r2SCAN predicts that Ca3Mg4Pt4 [Immm] has a states at the Fermi level per eV per atom of its element (Ca 3d) of 0.24 and a states at the Fermi level per eV per atom of its element (Pt 5d) of 0.12.
r2SCAN predicts that Sc3GaB4 [Pmmm] has a states at the Fermi level per eV per atom of its element (Sc 3d) of 0.49, a states at the Fermi level per eV per atom of its element (Ga 4s) of 0.012, a states at the Fermi level per eV per atom of its element (Ga 4p) of 0.13 and a states at the Fermi level per eV per atom of its element (B 2p) of 0.12.